{"compound": "Zn2MoO4(TeO3)", "space_group": "P21", "method": "r²SCAN", "elastic constant (C11) [GPa]": 123, "elastic constant (C12) [GPa]": 39.5, "elastic constant (C13) [GPa]": 47.9, "elastic constant (C22) [GPa]": 57.0, "elastic constant (C23) [GPa]": 32.9, "elastic constant (C33) [GPa]": 92.4}
{"compound": "Sr-Ir-Zn-Ga compound Sr₂Ir₂Zn₃Ga", "space_group": "Cm, No. 8", "method": "r²SCAN", "elastic constant (C46) [GPa]": 1.1}
{"compound": "CdAl₄O₇ (cadmium aluminum oxide)", "space_group": "C2/c, No. 15", "method": "r²SCAN", "elastic constant (C46) [GPa]": 11.6}
{"compound": "C₃HClS₃", "space_group": "P2₁/c, No. 14", "method": "r²SCAN+rVV10", "elastic constant (C11) [GPa]": 15.6, "elastic constant (C12) [GPa]": 8.8, "elastic constant (C13) [GPa]": 8.1, "elastic constant (C22) [GPa]": 20.0, "elastic constant (C23) [GPa]": 8.3, "elastic constant (C33) [GPa]": 25.5}
{"compound": "Sc₃CrO₆ (scandium chromium oxide)", "space_group": "R3̄, No. 148", "method": "r²SCAN+U", "elastic constant (C11) [GPa]": 324, "elastic constant (C12) [GPa]": 118, "elastic constant (C13) [GPa]": 145, "elastic constant (C33) [GPa]": 261, "elastic constant (C44) [GPa]": 87.2, "elastic constant (C14) [GPa]": -5.1}
{"compound": "Ba-Mg-Pd compound Ba₂Mg₃Pd₂", "space_group": "C2/m, No. 12", "method": "r²SCAN", "elastic constant (C44) [GPa]": 25.0, "elastic constant (C55) [GPa]": 17.5, "elastic constant (C66) [GPa]": 19.4, "elastic constant (C15) [GPa]": -0.9, "elastic constant (C25) [GPa]": 0.2, "elastic constant (C35) [GPa]": 4.0}
{"compound": "Ca₂SiS₄ (calcium thiosilicate)", "space_group": "Fddd, No. 70", "method": "r²SCAN", "elastic constant (C44) [GPa]": 13.5, "elastic constant (C55) [GPa]": 20.7, "elastic constant (C66) [GPa]": 20.5}
{"compound": "Na₂SbSO₄F₃", "space_group": "Cmce, No. 64", "method": "r²SCAN", "elastic constant (C11) [GPa]": 71.1, "elastic constant (C12) [GPa]": 21.5, "elastic constant (C13) [GPa]": 26.4, "elastic constant (C22) [GPa]": 62.5, "elastic constant (C23) [GPa]": 27.5, "elastic constant (C33) [GPa]": 46.2}
{"compound": "BaMgZnS₃ (barium magnesium zinc sulfide)", "space_group": "Cmcm, No. 63", "method": "r²SCAN", "elastic constant (C11) [GPa]": 109, "elastic constant (C12) [GPa]": 35.2, "elastic constant (C13) [GPa]": 30.4, "elastic constant (C22) [GPa]": 92.0, "elastic constant (C23) [GPa]": 25.1, "elastic constant (C33) [GPa]": 85.1}
{"compound": "Ca-Zn-Al compound CaZnAl", "space_group": "Pnma, No. 62", "method": "r²SCAN", "elastic constant (C11) [GPa]": 103, "elastic constant (C12) [GPa]": 21.0, "elastic constant (C13) [GPa]": 29.4, "elastic constant (C22) [GPa]": 101, "elastic constant (C23) [GPa]": 43.4, "elastic constant (C33) [GPa]": 82.9}
{"compound": "SrAuF₄ (strontium gold fluoride)", "space_group": "I4/mcm, No. 140", "method": "r²SCAN", "elastic constant (C11) [GPa]": 87.2, "elastic constant (C12) [GPa]": 56.0, "elastic constant (C13) [GPa]": 57.7, "elastic constant (C33) [GPa]": 109, "elastic constant (C44) [GPa]": 25.3, "elastic constant (C66) [GPa]": 27.0}
{"compound": "Ti-Au-Al compound TiAuAl₂", "space_group": "P4/mmm, No. 123", "method": "r²SCAN", "elastic constant (C11) [GPa]": 230, "elastic constant (C12) [GPa]": 100, "elastic constant (C13) [GPa]": 90.9, "elastic constant (C33) [GPa]": 214, "elastic constant (C44) [GPa]": 82.8, "elastic constant (C66) [GPa]": 84.3}
{"compound": "Ba₃Ta₂VO₉ (barium tantalum vanadium oxide)", "space_group": "P3̄m1, No. 164", "method": "r²SCAN+U", "elastic constant (C11) [GPa]": 278, "elastic constant (C12) [GPa]": 84.8, "elastic constant (C13) [GPa]": 85.1, "elastic constant (C33) [GPa]": 277, "elastic constant (C44) [GPa]": 98.0, "elastic constant (C14) [GPa]": -3.6}
{"compound": "SrZnSb (strontium zinc antimonide)", "space_group": "C2/m, No. 12", "method": "r²SCAN+rVV10", "elastic constant (C46) [GPa]": -3.4}
{"compound": "TlCu4S3", "space_group": "P4/mmm", "method": "r²SCAN", "elastic constant (C11) [GPa]": 94.9, "elastic constant (C12) [GPa]": 26.0, "elastic constant (C13) [GPa]": 46.9, "elastic constant (C33) [GPa]": 72.0, "elastic constant (C44) [GPa]": 15.7, "elastic constant (C66) [GPa]": 16.2}
{"compound": "La-Ni-In compound LaNi₉In₂", "space_group": "P4/mbm, No. 127", "method": "r²SCAN", "elastic constant (C11) [GPa]": 247, "elastic constant (C12) [GPa]": 101, "elastic constant (C13) [GPa]": 103, "elastic constant (C33) [GPa]": 216, "elastic constant (C44) [GPa]": 55.3, "elastic constant (C66) [GPa]": 82.4}
{"compound": "Rb₄TlBr₅ (rubidium thallium bromide)", "space_group": "I4/m, No. 87", "method": "r²SCAN+rVV10", "elastic constant (C16) [GPa]": 7.7}
{"compound": "Rb4PtSi2O7", "space_group": "P-1", "method": "r²SCAN", "elastic constant (C44) [GPa]": 27.0, "elastic constant (C55) [GPa]": 18.2, "elastic constant (C66) [GPa]": 16.1, "elastic constant (C14) [GPa]": -3.4, "elastic constant (C15) [GPa]": 3.7, "elastic constant (C16) [GPa]": 2.0}
{"compound": "MnTa₃P₆O₂₄", "space_group": "P1, No. 1", "method": "r²SCAN+U", "elastic constant (C24) [GPa]": 3.4, "elastic constant (C25) [GPa]": 2.6, "elastic constant (C26) [GPa]": 11.8, "elastic constant (C34) [GPa]": 0.5, "elastic constant (C35) [GPa]": -0.1, "elastic constant (C36) [GPa]": 0.6}
{"compound": "La-Au compound LaAu₂", "space_group": "P6/mmm, No. 191", "method": "r²SCAN", "elastic constant (C11) [GPa]": 143, "elastic constant (C12) [GPa]": 124, "elastic constant (C13) [GPa]": 53.7, "elastic constant (C33) [GPa]": 83.7, "elastic constant (C44) [GPa]": 18.4}
{"compound": "MgCoPdO₄ (magnesium cobalt palladium oxide)", "space_group": "Imma, No. 74", "method": "r²SCAN+U", "elastic constant (C44) [GPa]": 62.3, "elastic constant (C55) [GPa]": 65.1, "elastic constant (C66) [GPa]": 30.4}
{"compound": "CoMnSc₂O₆ (cobalt manganese scandium oxide)", "space_group": "P2₁/c, No. 14", "method": "r²SCAN+U", "elastic constant (C11) [GPa]": 333, "elastic constant (C12) [GPa]": 149, "elastic constant (C13) [GPa]": 123, "elastic constant (C22) [GPa]": 414, "elastic constant (C23) [GPa]": 155, "elastic constant (C33) [GPa]": 202}
{"compound": "PaO₂I", "space_group": "Cmcm, No. 63", "method": "r²SCAN+rVV10", "elastic constant (C44) [GPa]": 16.5, "elastic constant (C55) [GPa]": 17.8, "elastic constant (C66) [GPa]": 9.7}
{"compound": "Ta-Pt compound Ta₈Pt", "space_group": "I4/mmm, No. 139", "method": "r²SCAN", "elastic constant (C11) [GPa]": 328, "elastic constant (C12) [GPa]": 163, "elastic constant (C13) [GPa]": 171, "elastic constant (C33) [GPa]": 305, "elastic constant (C44) [GPa]": 83.2, "elastic constant (C66) [GPa]": 94.4}